Simulation summary

1. monoclinic C9H15N9OZn (Cc): r2SCAN+rVV10 mean atoms-in-molecules (AIM) basin volume for Zn 10.7 Å³, mean atoms-in-molecules (AIM) basin volume for C 8.3 Å³, mean atoms-in-molecules (AIM) basin volume for O 15.6 Å³, mean atoms-in-molecules (AIM) basin volume for N 12.6 Å³, mean atoms-in-molecules (AIM) basin volume for H 6.5 Å³